Calculated properties

Within r2SCAN0, C6H18Cr2N12 [R-3, No. 148] (uniaxially strained by -1.6% along [1-100]) is found to have a largest single-site spin moment (m_max) of 2.740 Bohr magnetons.

Within r2SCAN, InAsSTe2 [Imm2] (remark: doubtful: it includes the strain energy of another functional's geometry) is found to have an enthalpy of formation of -0.06 eV per atom.

Cr6SnP [Pm-3, No. 200] was studied in HSE06, where its density of electronic states g(E) within roughly 0.2 eV on either side of the Fermi level equals 0.538 states/eV per atom, its second-order elastic constant C11 equals 110.7 GPa, its second-order elastic constant C12 equals 243.5 GPa and its second-order elastic constant C44 equals 73.12 GPa.

InGa6N4Sb3 [Cm, No. 8] was studied in vdW-DF-C09, where its density of electronic states g(E) within roughly 0.4 eV on either side of the Fermi level equals 0.234 states/eV per atom.